1. amorphous Ga-Zn-O with Ga:Zn = 1:5, O atom (neighbours Zn at 1.98 Å (which has 4 O), Zn at 2.00 Å (4 O), Zn at 2.03 Å (4 O), Zn at 2.04 Å (4 O)), defect-free, quenched sample 4, 1 eV broadening, energy scale calibrated to ZnO's measured peak: r2SCAN with half a core hole (remark: not checked against measurements; a learned potential made the glass) O K-edge XANES peak height (absolute cross section, peak 1 of 3) 1.44 Mb, cross section at the 2nd of 3 maxima in the O K-edge NEXAFS 1.27 Mb, σ_abs at the 3rd of 3 O K-edge peaks 0.50 Mb
2. amorphous Ga-Zn-O with Ga:Zn = 1:2, O atom (neighbours Ga at 1.93 Å (which has 4 O), Zn at 1.95 Å (4 O), Zn at 2.00 Å (4 O), Zn at 2.11 Å (5 O); 1.43 Å from the defect) at an O vacancy (charge +2; the missing O was bonded to 1 Ga and 3 Zn; nearest metals Ga at 1.8 Å, Zn at 2.2 Å, Zn at 2.3 Å, Zn at 2.3 Å and Zn at 3.1 Å), 1 eV broadening, energy scale calibrated to ZnO's measured peak: r2SCAN with a full core hole (remark: not checked against measurements; a learned potential made the glass) O K-edge XANES peak height (absolute cross section, peak 1 of 4) 1.11 Mb, cross section at the 2nd of 4 maxima in the O K-edge NEXAFS 1.04 Mb, σ_abs at the 3rd of 4 O K-edge peaks 0.90 Mb, σ_abs at the 4th of 4 O K-edge maxima 0.47 Mb
3. amorphous InGaZnO4 cooled from the melt at 3 K/ps, O atom (of a hydroxyl; neighbours Ga at 1.88 Å (which has 4 O), Zn at 2.09 Å (4 O), Zn at 2.39 Å (4 O); H at 0.974 Å; 0.97 Å from the defect) at interstitial H (charge +1; as a hydroxyl; nearest metals Zn at 2.6 Å, Ga at 2.6 Å, Zn at 2.7 Å, In at 2.8 Å and In at 3.2 Å), 1 eV broadening, energy scale calibrated to ZnO's measured peak: r2SCAN with a full core hole (remark: not checked against measurements; a learned potential made the glass; includes a lasting rearrangement of the glass) O K-edge XANES peak height (absolute cross section, peak 1 of 2) 1.31 Mb, cross section at the 2nd of 2 maxima in the O K-edge NEXAFS 0.85 Mb
4. amorphous Ga-Zn-O with Ga:Zn = 2:1, O atom (neighbours Ga at 1.83 Å (which has 4 O), Ga at 1.88 Å (4 O), Zn at 2.06 Å (4 O); 2.06 Å from the defect) at an O vacancy (charge +2; the missing O was bonded to 3 Ga; nearest metals Ga at 2.1 Å, Ga at 2.1 Å, Ga at 2.6 Å, Ga at 2.8 Å and Zn at 2.9 Å), 1 eV broadening, energy scale calibrated to ZnO's measured peak: r2SCAN with a full core hole (remark: not checked against measurements; a learned potential made the glass) O K-edge XANES peak height (absolute cross section, peak 1 of 2) 1.15 Mb, cross section at the 2nd of 2 maxima in the O K-edge NEXAFS 0.99 Mb